Calculated properties

crystal	case	functional	remark	theoretical mean energy of the third-lowest majority-spin impurity band in the gap (above the valence band edge) [eV]	theoretical bottom of the third-lowest majority-spin impurity band in the gap (above the valence band edge) [eV]	theoretical top of the third-lowest majority-spin impurity band in the gap (above the valence band edge) [eV]	filling of the third-lowest majority-spin impurity band in the gap [%]	share on V of the third-lowest majority-spin impurity band in the gap [%]	share on V's neighbors of the third-lowest majority-spin impurity band in the gap [%]
V-substituted 4H-SiC (P63mc, 2.78% of C atoms replaced, dopant density 1.3×10²¹ cm⁻³)	ordered neutral dopants, h site next to 4 Si, undoped-host r2SCAN lattice, site symmetry Cs, no SOC	HSE06 on r2SCAN geometries	not checked against measurements; another form is close in energy, and other methods may prefer it	1.17	1.01	1.28	100	73	6